[GGA-PBE] trigonal Zn2SSe (space group P3m1), neutral selenium vacancy, under -3% of biaxial strain in the (0001) plane, 36-atom cell: mean outward NN displacement Δr around the defect = -0.262 Å, maximum atomic displacement in the host lattice = 0.600 Å
[GGA-PBE] hexagonal WAl5 (space group P6322), neutral aluminum vacancy (site 2 of 3), 36-atom cell: mean outward NN displacement Δr around the defect = -0.026 Å, maximum atomic displacement in the host lattice = 0.146 Å
[GGA-PBE] monoclinic HfZr4N5 (space group C2/m), neutral zirconium vacancy (site 2 of 2), 30-atom cell: mean outward NN displacement Δr around the defect = 0.088 Å, maximum atomic displacement in the host lattice = 0.115 Å
[GGA-PBEsol] trigonal PtPdTe2Se2 (space group P3m1), neutral tellurium vacancy (site 4 of 4), 36-atom cell: mean outward NN displacement Δr around the defect = -0.036 Å, maximum atomic displacement in the host lattice = 0.172 Å
[r²SCAN] Zr2AlC MAX phase (space group P63/mmc), neutral Al vacancy, 32-atom cell: mean outward NN displacement Δr around the defect = -0.002 Å, maximum atomic displacement in the host lattice = 0.189 Å
[GGA-PBEsol] MoPAs (space group Cm), neutral Mo-on-As antisite (6-fold site), 36-atom cell: mean outward NN displacement Δr around the defect = 0.000 Å, maximum atomic displacement in the host lattice = 0.090 Å
[GGA-PBEsol] B1 AgCl, neutral silver vacancy, 32-atom cell: mean outward NN displacement Δr around the defect = 0.081 Å, maximum atomic displacement in the host lattice = 0.081 Å
[GGA-PBEsol] trigonal In4Al2PSb5 (space group P3m1), neutral aluminum vacancy (next to 3 P and 1 Sb), 36-atom cell: mean outward NN displacement Δr around the defect = -0.379 Å, maximum atomic displacement in the host lattice = 1.910 Å
[LDA] SnGeSiN4 (space group P21/m), neutral Ge vacancy, 28-atom cell: mean outward NN displacement Δr around the defect = 0.047 Å, maximum atomic displacement in the host lattice = 0.278 Å
[GGA-PBE] monoclinic GeSi5N8 (space group Pm), neutral antisite germanium on the silicon sublattice (site 5 of 5), 28-atom cell: mean outward NN displacement Δr around the defect = 0.079 Å, maximum atomic displacement in the host lattice = 0.090 Å
[rev-vdW-DF2] hexagonal SnMoS4 (space group P-6m2), neutral sulfur vacancy (next to 3 Mo), under +2.4% of biaxial strain in the (0001) plane, 24-atom cell: mean outward NN displacement Δr around the defect = 0.116 Å, maximum atomic displacement in the host lattice = 0.310 Å
[GGA-PBE] orthorhombic LaScAl2O6 (space group Imm2), neutral lanthanum vacancy, 40-atom cell: mean outward NN displacement Δr around the defect = 0.051 Å, maximum atomic displacement in the host lattice = 0.121 Å